When Mn4GeSi (#99) is calculated with r²SCAN, the formation energy is -0.2 eV/atom.
When Cu3Ga4Al7O18 (#12) is calculated with r²SCAN, the energy separation to the next conduction band at the CBM is 1.36 eV, the minimum energy spacing between the highest and second-highest valence bands near the band edge is 0.00 eV, the smallest principal effective mass of holes is 2.27 m0, the energy separation between the VBM and the opposite-spin valence band edge is 0.00 eV and the energy separation between the highest and second-highest valence bands at the VBM k-point is 0.00 eV.
When Ga3W2Se7 (#174) is calculated with vdW-DF-cx, the formation energy is -0.5 eV/atom.
We ran r2SCAN+rVV10 on SrLaYScO5Cl (#129) and found that its formation energy is -3.6 eV/atom.
We ran HSE on Cs2HfS3 (#63) and found that its theoretical minimum direct band gap is 2.93 eV.
When NiCu2Sn3 (#167) is calculated with r²SCAN, the mean atomic volume is 18 Å3/atom.
When the (331) MgTiOsIr surface (#216) is calculated with r²SCAN, the γ_surf is 2.5 J/m².
We ran r²SCAN on YFe3Ge2 (P6/mmm) and found that its mean atomic volume is 15 Å3/atom.